formula  symmetry  theory  phonon-corrected volume V at 300 K from the r2SCAN meta-GGA [Å³ per atom]
MgTi(BO3)2  R-3  r²SCAN, at 300 K with vibrations  9.22
PtHfO$_4$  Pmn2$_1$, orthorhombic  r²SCAN, at 300 K with vibrations  11.74
Dy$_8$CP$_6$  Fm$\bar{3}$m, cubic  r²SCAN, at 300 K with vibrations  23.59
Be$_3$PoTe$_2$  P3m1, trigonal  r²SCAN+rVV10, at 300 K with vibrations  23.51